Simulation summary

cubic perovskite AlLaO3 (+3% strain along [110], no Poisson relaxation) was studied in r2SCAN+D3(BJ)-ATM+SOC, where its electron band mass equals 0.55 mₑ.
ordered ZnS0.6Se0.4 [R3m] (at a pressure of 1 GPa) was studied in PBE, where its calculated E_gap equals 1.6 eV.
ordered Cs0.5Rb0.5TlBr0.5Cl2.5 [Imm2] was studied in PET-OMat-S+D3(BJ) (machine-learned potential), where its atomic volume equals 36 A^3/atom.
Within r2SCAN, Au2CuSn3 [C2/m] (-2.4% biaxial strain in the (100) plane) is found to have a lattice constant a of 13.41 Å, a unit-cell parameter b of 4.205 Å, a lattice parameter c of 8.940 Å, a density ρ of 10.72 g/cm3, a mean distance to the closest neighbouring atom of 2.677 Å and a smallest first-neighbour distance of gold of 2.625 Å.